DFT results

Calculations on one N atom replacing one O atom in amorphous Ga-Zn oxide (Ga:Zn atomic ratio 2:1) (site: O, original bond lengths: O–Ga 1.85 and 1.92 Å, O–Zn 2.20 and 2.24 Å) with DD-PBE0 (remark: a learned potential made the glass; not checked against measurements, and a related check on crystals missed; a single hole may be bound too weakly; one site in one model; may include the glass's own relaxation) yield an effective Hubbard correlation energy U of the defect of 0.29 eV.

With HSE06 (relaxed in HSE06), we obtain for the N_O defect in a-In-Ga-Zn-O with a cation ratio of In:Ga:Zn = 1:4:1 (at the oxygen site bound to gallium at 1.81 and 1.87 Å and to zinc at 1.94 Å before defect formation) (remark: a learned potential made the glass; not checked against measurements, and a related check on crystals missed; one site in one model) an effective Hubbard correlation energy U of the defect of 0.13 eV.

Calculations on the N_O defect in a-In-Ga-Zn-O with a cation ratio of In:Ga:Zn = 1:1:4 (O site with d(O–Ga) = 1.83 Å, d(O–Zn) = 1.98 Å, d(O–In) = 2.05 Å in the defect-free cell) with DD-PBE0 (remark: a learned potential made the glass; not checked against measurements, and a related check on crystals missed; a single hole may be bound too weakly; one site in one model) yield an effective Hubbard correlation energy U of the defect of 0.20 eV.

Calculations on O_i defect in amorphous In-Ga oxide, cation ratio In:Ga = 2:1 (at a site where it rests at charge 0 as a peroxide ion, with O bonded to Ga at 1.98 Å, In at 2.30 Å, In at 2.32 Å, and O bonded to Ga at 2.13 Å, In at 2.13 Å) with HSE06 (relaxed in HSE06) (remark: a learned potential made the glass; not checked against measurements, and a related check on crystals missed; one site in one model) yield an effective Hubbard correlation energy U of the defect of -0.96 eV.

Calculations on O_i defect in amorphous In-Ga oxide, cation ratio In:Ga = 1:2 (site forming a peroxide in charge state 0, one O bonded to Ga (1.95 Å) and In (2.36 Å), the other to Ga (1.91 Å) and In (2.17 Å)) with HISS (remark: a learned potential made the glass; not checked against measurements, and a related check on crystals missed; a single hole may be bound too weakly; one site in one model; includes a lasting rearrangement of the glass) yield an effective Hubbard correlation energy U of the defect of -0.36 eV.

With HSE06, we obtain for nitrogen substituting for oxygen in amorphous Ga2O3 (O site, originally CN = 3 with r(O–Ga) = 1.86, 1.86, 1.91 Å) (remark: a learned potential made the glass; not checked against measurements, and a related check on crystals missed; a single hole may be bound too weakly; one site in one model; includes a lasting rearrangement of the glass) an effective Hubbard correlation energy U of the defect of -1.29 eV.

With r2SCAN, we obtain for the O-site N dopant in low-density a-InGaZnO4 (5.24 g/cc) (at the oxygen site bound to gallium at 1.81 and 1.85 Å and to zinc at 2.01 Å before defect formation) (remark: a learned potential made the glass; not checked against measurements, and a related check on crystals missed; a single hole may be bound too weakly; one site in one model; may include the glass's own relaxation; includes a lasting rearrangement of the glass) an effective Hubbard correlation energy U of the defect of 0.91 eV.

Calculations on V_O near the interface of m-HfO2 (001) over amorphous SiO2 (site in the amorphous SiO2 film, 0.6 Å off interface 2, bonds to 1 hafnium and 1 silicon) with TASK (remark: one site in one model; not converged with the cell's size; the same calculation in HSE06 missed its lab check) yield a U_eff (q = +1) of -1.06 eV.

Calculations on an ordinary Si-Si bond close to the interface of SiO2 with Si0.75Ge0.25(001) coherently strained to Si (1.6 Å deep in Si0.75Ge0.25 from interface 1, site coordinated by 1 O and 3 Si) with HSE06 (remark: one site in one model; this method missed its lab check) yield a U_eff (q = +1) of -0.82 eV.

With r2SCAN, we obtain for a missing Si atom near the interface of SiO2 with Si(001) (model 3) (d = 3.3 Å into Si from interface 2, 4 bonded Si neighbours) (remark: one site in one model; the defect moves or rebonds away from this site; a nearby site is lower; a lower state of another sort isn't counted; includes a wider rearrangement of the stack; the same calculation in HSE06 missed its lab check) a U_eff (q = 0) of 0.97 eV.

Calculations on one N atom replacing one O atom in amorphous In-Zn oxide (In:Zn atomic ratio 1:5) (site: O, original bond lengths: O–Zn 2.00 and 2.11 Å, O–In 2.15 and 2.21 Å) with HSE06 (relaxed in HSE06) (remark: a learned potential made the glass; not checked against measurements, and a related check on crystals missed; one site in one model) yield an effective Hubbard correlation energy U of the defect of -0.25 eV.

Calculations on O interstitial in amorphous In-Ga-Zn-O (In:Ga:Zn = 2:1:3) (at a site where it rests at charge 0 as a peroxide ion, with O bonded to Zn at 1.95 Å, Zn at 1.97 Å, Zn at 2.43 Å, and O bonded to Zn at 1.95 Å, In at 2.22 Å) with HSE06 (remark: a learned potential made the glass; not checked against measurements, and a related check on crystals missed; a single hole may be bound too weakly; one site in one model; a lower form of another sort isn't counted) yield an effective Hubbard correlation energy U of the defect of -1.44 eV.

With HSE06, we obtain for a C vacancy near the interface of SiO2 on the polar faces of 4H-SiC (5.8 Å into the 4H-SiC from interface 2, the C face, (000-1), of 4H-SiC against SiO2, at a site bonded to 4 Si) (remark: one site in one model; this method missed its lab check) a U_eff (q = +1) of 0.09 eV, a U_eff (q = 0) of 1.05 eV and a U_eff (q = -1) of -0.07 eV.

Calculations on interstitial O near the a-Al2O3/a-InGa3Zn2O8 interface (0.9 Å into the amorphous InGa3Zn2O8 from interface 2, bonded to 1 Al + 1 Ga + 1 O at charge +2, bonded to 1 Ga + 1 In + 1 Zn at charge -2) with r2SCAN (remark: one site in one model; includes a wider rearrangement of the stack; the defect moves or rebonds away from this site; not converged with the cell's size; its depth differs with its charge; the same calculation in HSE06 missed its lab check) yield a U_eff (q = 0) of 0.76 eV and a U_eff (q = -1) of -0.24 eV.

Calculations on an interstitial H defect in the near-interface region of a HfO2/SiO2/Si0.75Ge0.25(001) stack with the Si0.75Ge0.25 strained to match Si (0.4 Å into Si0.75Ge0.25 from its (001) underside (interface 4, with SiO2), Si coordination 2 at defect charge +1 and 1 at defect charge -1) with r2SCAN (remark: one site in one model; its depth differs with its charge; the same calculation in HSE06 missed its lab check) yield a U_eff (q = 0) of -1.50 eV.

With HISS, we obtain for an O vacancy near the interface of amorphous Al2O3 on amorphous In3GaZn2O8 (0.4 Å into the amorphous Al2O3 from interface 2, at a site bonded to 2 Al + 2 Zn) (remark: one site in one model; a lower structure may be missing; the same calculation in HSE06 missed its lab check) a U_eff (q = +1) of -2.40 eV.

With HSE06 (relaxed in HSE06), we obtain for interstitial O in amorphous In-Ga-Zn oxide (In:Ga:Zn = 4:2:3) (at a site where it rests at charge 0 as a peroxide ion, with O bonded to Ga at 1.89 Å, Zn at 2.09 Å, and O bonded to Ga at 2.05 Å, Zn at 2.25 Å, In at 2.40 Å) (remark: a learned potential made the glass; not checked against measurements, and a related check on crystals missed; one site in one model) an effective Hubbard correlation energy U of the defect of -1.39 eV.

With r2SCAN, we obtain for a peroxide-type STH defect (q = +2) in a-InGaZnO (In/Ga/Zn = 3/1/2) (within a few Å of a VBM O site, initial bonds: O–Zn 1.86 Å, O–Zn 1.92 Å, O–Zn 1.96 Å) (remark: a learned potential made the glass; not checked against measurements, and a related check on crystals missed; a single hole may be bound too weakly; one site in one model; the holes would rather be in the valence band) an effective Hubbard correlation energy U of the defect of 0.10 eV.

With DD-PBE0, we obtain for one N atom replacing one O atom in amorphous In-Zn oxide (In:Zn atomic ratio 1:1) (first shell of the O site before the defect is introduced: Zn at 1.97 Å, In at 2.17, 2.17 and 2.22 Å) (remark: a learned potential made the glass; not checked against measurements, and a related check on crystals missed; a single hole may be bound too weakly; one site in one model) an effective Hubbard correlation energy U of the defect of -0.30 eV.

With HSE06 (relaxed in HSE06), we obtain for O_i defect in amorphous In-Zn oxide, cation ratio In:Zn = 1:2 (site that at defect charge 0 hosts a peroxo group, with three O–Zn bonds of 2.04, 2.05 and 2.11 Å from one O and two of 2.01 and 2.02 Å from the other) (remark: a learned potential made the glass; not checked against measurements, and a related check on crystals missed; one site in one model) an effective Hubbard correlation energy U of the defect of -0.70 eV.

Calculations on an interstitial O2 molecule in amorphous In-Ga-Zn oxide (In:Ga:Zn = 4:1:1) (mean over sites beside voids) with HISS (remark: a learned potential made the glass; not checked against measurements, and a related check on crystals missed) yield an effective Hubbard correlation energy U of the defect of 0.32 eV.

Calculations on N on O's site in amorphous In-Ga-Zn oxide (In:Ga:Zn = 1:3:2) (at an O site originally bonded to Ga at 1.84 Å, Zn at 1.88 Å, In at 2.22 Å) with HISS (remark: a learned potential made the glass; not checked against measurements, and a related check on crystals missed; a single hole may be bound too weakly; one site in one model) yield an effective Hubbard correlation energy U of the defect of 0.55 eV.

Calculations on interstitial H near the interface of Si3N4 on Si(001) (0.3 Å into the Si from interface 2, bonded to 1 N at charge +1, bonded to 1 Si at charge -1) with TASK (remark: one site in one model; the H stays a proton, with its electrons on the stack's own atoms; the same calculation in HSE06 missed its lab check) yield a U_eff (q = 0) of -0.78 eV.

With TASK, we obtain for a near-interface V_As at the cation-terminated In0.5Ga0.5As(001)/Al2O3 interface (in In0.5Ga0.5As, 7.9 Å from Al2O3/In0.5Ga0.5As interface 2, lower cation-terminated In0.5Ga0.5As(001) face, site coordinated by 2 Ga and 2 In) (remark: one site in one model; includes a wider rearrangement of the stack; the same calculation in HSE06 missed its lab check) a U_eff (q = -1) of 0.43 eV.

Calculations on an intact O2 molecule in the interstitial space of amorphous In–Ga–Zn oxide (In/Ga/Zn = 2/1/1) (at a site beside a void where it rests at charge 0 as a triplet O2 molecule, with O bonded to no metal, and O bonded to Zn at 2.38 Å, In at 2.63 Å) with HISS (remark: a learned potential made the glass; not checked against measurements, and a related check on crystals missed; one site in one model) yield an effective Hubbard correlation energy U of the defect of -0.36 eV.

Calculations on one N atom replacing one O atom in amorphous In-Ga oxide (In:Ga atomic ratio 3:1) (avg. over sites) with HISS (remark: a learned potential made the glass; not checked against measurements, and a related check on crystals missed; a single hole may be bound too weakly) yield an effective Hubbard correlation energy U of the defect of -0.13 eV.

With r2SCAN, we obtain for a near-interface Ga dangling bond with three N back-bonds at SiO2/GaN(1-100) (0.7 Å from interface 2 on the GaN side) (remark: one site in one model; the same calculation in HSE06 failed its lab check on Si and SiC) a U_eff (q = 0) of 0.92 eV.

Calculations on interstitial H near the interface of Si4O5N2 on Si(001) (1.9 Å into the amorphous Si4O5N2 from interface 2, bonded to 1 N at charge +1, bonded to 1 Si at charge -1) with HISS (remark: one site in one model; its depth differs with its charge; the same calculation in HSE06 missed its lab check) yield a U_eff (q = 0) of -0.48 eV.

Calculations on N on O's site in amorphous In-Ga-Zn oxide (In:Ga:Zn = 10:1:1) (mean over 3 sites with 4 In around the replaced O) with HSE06 (remark: a learned potential made the glass; not checked against measurements, and a related check on crystals missed; a single hole may be bound too weakly) yield an effective Hubbard correlation energy U of the defect of -0.40 eV.

Calculations on O-vacancy defect near the interface between Al2O3 and Al0.25Ga0.75N(0001) (Al0.25Ga0.75N(000-1)/a-Al2O3, N face, interface 2, 1.1 Å into a-Al2O3, site coordinated by 3 Al) with HSE06 (remark: one site in one model; a nearby site is lower; a lower state of another sort isn't counted; the defect moves or rebonds away from this site; a lower structure may be missing; this method missed its lab check) yield a U_eff (q = +1) of -0.42 eV.

With r2SCAN+rVV10, we obtain for V_O near the interface of amorphous HfO2 deposited on monolayer WS2 (4.2 Å from interface 1 in a-HfO2, coordinated by 3 Hf) (remark: one site in one model; a lower structure may be missing; the same calculation in HSE06 missed its lab check) a U_eff (q = +1) of 0.07 eV.

With HSE06 (relaxed in HSE06), we obtain for O interstitial in amorphous In-Ga-Zn-O (In:Ga:Zn = 3:1:1) (at a site where it rests at charge 0 as a peroxide ion, with O bonded to In at 2.16 Å, In at 2.26 Å, In at 2.42 Å, and O bonded to In at 2.23 Å, In at 2.30 Å, In at 2.35 Å) (remark: a learned potential made the glass; not checked against measurements, and a related check on crystals missed; one site in one model) an effective Hubbard correlation energy U of the defect of -0.83 eV.